Computed values

Formula, Symmetry, System, Theory, Result
CsBeF3, P2_12_12_1, "(100) surface plane, 4.8-Å-thick slab", DFT (PBEsol), ionization energy 7.37 eV
NbRh5, -, "(100)-oriented slab, ≈8-Å-thick layer", rev-vdW-DF2, calculated bandgap energy 0.00 eV
VW2Si6, I4/mmm, "(110) surface plane, 9.0-Å-thick slab", HSE06 hybrid DFT, WF 4.29 eV
Ca2Cu8Sb3As, Amm2, -, PET-OMat-S (machine-learned potential), bulk modulus B 77 GPa